{"compound": "non-crystalline SiO2 with 4.1 surface OH groups per square nanometer", "system": "reaction C6H6O3P* + H* → PhPO3H2 at a full inhibitor layer of phenylphosphonic acid (bound by PhPO3H2 + OH* → PC6H6O3* + H2O; 3.4 per nm²), 1.45 nm² supercell", "method": "transition-state theory on r2SCAN+rVV10", "remark": "this method missed its lab check on layers' densities and losses; one patch of a glass that a learned potential made; the slab has a lower form", "−kB d ln k_des/d(1/T) of the gaseous product at 250 °C [eV]": 1.37, "log₁₀ of the Arrhenius prefactor for desorption of the gaseous reaction product, in s⁻¹, at 250 °C": 19.2, "base-10 logarithm of the product desorption rate constant in s⁻¹ at 250 °C": 6.0}